{"compound": "K3WBr2Cl6", "space_group": "C2/m", "method": "r²SCAN+U+rVV10", "hole eff. mass (b direction) [m0]": 2.9, "hole effective mass at 12° from the normal to the ab plane [m0]": 6.3, "mh at 12° to [100] [m0]": 11}
{"compound": "Hf5GaSb3", "space_group": "P6_3/mcm", "method": "r²SCAN", "spectral width of the hyperbolic regime [eV]": 0.00, "⟨ε2^inter⟩ (800–2500 nm)": 44}